DFT results

Compound & Case & Method & Remark & ¹¹⁵In C_Q [MHz] & Quadrupolar asymmetry parameter η_Q \\
\hline
InGaZnO4 (amorphous, quench rate = 270 K/ps) & In atom (neighbours O at 2.09, 2.10, 2.14, 2.23, 2.26 and 2.51 Å; nearest metal Ga at 2.99 Å; 2.77 Å from the defect) at interstitial H (charge +1; as a hydroxyl; nearest metals Ga at 2.3 Å, Zn at 2.5 Å, Zn at 2.7 Å, In at 2.8 Å and In at 3.5 Å) & HSE06 on r2SCAN geometries & such values missed their lab check, which had only other elements; a learned potential made the glass; includes a lasting rearrangement of the glass & 300 & 0.24 \\